When full-Heusler TaFe2Al in Fm-3m (at 4 GPa) is calculated with DFT-r2SCAN, the cell length a is 5.835 angstrom, the mass density is 10.69 g/cm³, the avg. NN distance r_NN is 2.527 angstrom, the shortest Fe–neighbor distance in the first coordination shell is 2.527 angstrom, the largest Fe–ligand distance in the first coordination shell is 2.527 angstrom and the ΔV/V is -1.599 %.

When InGa2AlSb4 in P-42m (+2% equibiaxial strain in (001)) is calculated with DFT-HSE06, the cell length a is 6.369 angstrom, the cell parameter along the c axis is 6.143 angstrom, the mass density is 5.120 g/cm³, the avg. NN distance r_NN is 2.712 angstrom, the shortest Ga–neighbor distance in the first coordination shell is 2.699 angstrom and the largest Ga–ligand distance in the first coordination shell is 2.699 angstrom.